First-principles data

formula; system; functional; nearest nonbonded approach of adsorbate H to surface Se [Å]; largest-magnitude change in Si-N bond length on adsorption (signed) [Å]
SiMe3(NMe2) adsorbed on a free monolayer of WSe2; 0.66 intact molecules per nm²; r2SCAN+rVV10; 2.98; 0.011